Simulation summary

crystal & space group & system & theory & remark & result \\
\hline
Pb2 S1 Se1 & P4mm, tetragonal & - & rVV10 & - & max. Γ phonon freq. (computed cell) 196.3 cm^-1 \\
O4 Sn1 Ti1 & I-4m2, tetragonal & (1+1) SL & r2SCAN meta-GGA & - & max. Γ phonon freq. (computed cell) 783.7 cm^-1 \\
As1 P1 Sr3 & P3m1, trigonal & - & optB88-vdW & doubtful: it relaxed to a cell whose proportions differ from the given one's by over 8% & max. Γ phonon freq. (computed cell) 231.9 cm^-1 \\
CsK2H6N3 & Cm & - & HSE06 hybrid DFT & - & max. Γ phonon freq. (computed cell) 3499 cm^-1 \\
Be3 Mg1 O4 & P6₃mc, hexagonal & - & DFT (PBEsol) & - & max. Γ phonon freq. (computed cell) 833.2 cm^-1; energy of mixing ΔE_mix (reference states: BeO and MgO, both in space group P63mc) 73.12 meV per atom; hole conductivity effective mass (directional harmonic mean) 1.181 m₀ \\
Cd1 O3 Zn2 & Cmc2₁, orthorhombic & - & DFT (PBEsol) & - & max. Γ phonon freq. (computed cell) 522.1 cm^-1; energy of mixing ΔE_mix (reference states: ZnO and CdO, both in space group P63mc) -0.404 meV per atom \\
ferric antimonate & Cmmm, orthorhombic & - & r2SCAN meta-GGA & - & max. Γ phonon freq. (computed cell) 760.6 cm^-1; maximum local spin moment 4.103 μB \\
Al1 Ni1 Pt3 & Cm, monoclinic & - & EAM (force field) & - & max. Γ phonon freq. (computed cell) 295.4 cm^-1; energy of mixing ΔE_mix (reference states: Ni₄Al and Pt₄Al, both in space group I4/m) -81.00 meV per atom \\
hexagonal lanthanum(III) oxide & - & - & PET-MAD-S 1.6 (machine-learned potential) & - & max. Γ phonon freq. (computed cell) 529.6 cm^-1 \\
S1 Se2 Sr3 & P-3m1, trigonal & - & DFT (PBEsol) & - & max. Γ phonon freq. (computed cell) 230.9 cm^-1 \\
At1 Ca1 Cl1 & P4/nmm, tetragonal & - & rVV10 & - & max. Γ phonon freq. (computed cell) 241.8 cm^-1 \\
rutile hafnium dioxide & - & - & DFT (PBEsol) & - & max. Γ phonon freq. (computed cell) 787.3 cm^-1 \\
Na2BF5 & I41/amd & - & r2SCAN meta-GGA & - & max. Γ phonon freq. (computed cell) 1082 cm^-1 \\
Cd2 S2 Se3 Te1 Zn4 & C2, monoclinic & - & DFT (PBEsol) & - & max. Γ phonon freq. (computed cell) 287.5 cm^-1 \\
Ag3 Al3 Pd1 & I4mm, tetragonal & - & PET-OMAD-S (machine-learned potential) & - & max. Γ phonon freq. (computed cell) 313.2 cm^-1 \\
I2 K1 Li1 & Cmcm, orthorhombic & - & r2SCAN meta-GGA & - & max. Γ phonon freq. (computed cell) 318.6 cm^-1 \\
Y2O3 & C2/m & on the lattice of Nd2O3 & DFT (PBEsol) & - & max. Γ phonon freq. (computed cell) 536.0 cm^-1 \\
AlSeCl & P3m1 & - & PET-OMAD-S+D3(BJ) (machine-learned potential) & - & max. Γ phonon freq. (computed cell) 559.9 cm^-1 \\
In1 Rh2 V2 Zn1 & P4mm, tetragonal & - & PET-MAD-S 1.6 (machine-learned potential) & - & max. Γ phonon freq. (computed cell) 317.6 cm^-1; energy of mixing ΔE_mix (reference states: VRhZn and VRhIn, both in space group P4/nmm) 20.57 meV per atom \\
F3 Nb1 Rb1 & Pm-3m, cubic & - & DFT (PBEsol) & doubtful: the cells may be in different spin or electronic states, so their differences needn't come from the stated change & max. Γ phonon freq. (computed cell) 468.1 cm^-1 \\
silver vanadium trioxide & R-3, rhombohedral & - & PBE0 & - & max. Γ phonon freq. (computed cell) 851.6 cm^-1 \\
Nb5 Re1 & P4/mmm, tetragonal & - & MACE-MPA-0 (machine-learned potential) & - & max. Γ phonon freq. (computed cell) 241.1 cm^-1 \\
Al3 Ni6 Ta2 Ti1 & Immm, orthorhombic & - & EAM (force field) & - & max. Γ phonon freq. (computed cell) 307.6 cm^-1; energy of mixing ΔE_mix (reference states: TiNi₂Al and TaNi₂Al, both in space group Fm-3m) -18.05 meV per atom \\
Pt4 W1 & I4/m, tetragonal & - & EAM (force field) & - & max. Γ phonon freq. (computed cell) 156.6 cm^-1 \\